Calculated properties

compound & space group & case & functional & remark & result \\
\hline
Cr3As2O8 & P-1 & - & HSE06 & not the ground state & calculated band gap 2.96 eV \\
triclinic C$_{18}$H$_{16}$Cl$_{2}$N$_{4}$Pd & P-1 & 0.5 GPa & HSE06+D3 & - & maximum first-shell Cl–neighbour separation r$_{max}$ 2.296 Å; dilatation ΔV/V -3.705 % \\
tetragonal MgLi$_{2}$SiSe$_{4}$ & I-42m & - & PBEsol & - & CBM effective mass 0.23 m_e \\
hexagonal Pd$_{2}$BiTe & P-6m2 & uniaxially strained by -2.4% along [1-100] & HSE06 & - & electronic density of states near the Fermi level (within about 0.2 eV) 0.380 states/eV per atom; mean carrier speed at the Fermi energy 6.608 10⁵ m/s; strain energy per atom 1.778 meV/atom; uniaxial tensile stress (negative in compression) -1.267 GPa \\